Pt3S4 (space group Fd-3m) by PBEsol => bulk modulus 147 GPa
BaO2PTa (space group P4/mmm) by SevenNet-l3i5 (machine-learned potential) => bulk modulus 143 GPa
W4Nb3 (space group C2/m) by MACE-MPA-0 (machine-learned potential) => bulk modulus 289 GPa
OSiZr (space group P4/nmm) by PBE => bulk modulus 173 GPa
wurtzite GaN by PBEsol => bulk modulus 193 GPa [experimental value: bulk modulus = 204 GPa (300 K)]
AgLi2 (space group P6/mmm) by PET-MAD-S 1.6 (machine-learned potential) => bulk modulus 33 GPa
Br2Li4S2Sr (space group P4/mmm) by SevenNet-0+D3(BJ) (machine-learned potential) => bulk modulus 30 GPa
BGa2P3 (space group Cc) by PET-OMAD-S (machine-learned potential) => bulk modulus 100 GPa
SnSi4C5 (space group P3m1) by GFN1-xTB (tight binding) => bulk modulus 199 GPa
ZnSiN2 (space group R3m) by PET-OMAD-S (machine-learned potential) => bulk modulus 182 GPa
AlRu (space group P2_13) by PBE => bulk modulus 189 GPa [experimental value: AlRu (Pm-3m): bulk modulus = 208 GPa]
Cd4SSe2Te (space group Pm) by Stillinger-Weber (force field) => bulk modulus 52 GPa